DFT results

Compound	System	Method	Remark	ΔEf [eV per atom]
Re2S3Se	sheet	LDA+SOC	doubtful: it includes the strain energy of another functional's geometry	-0.39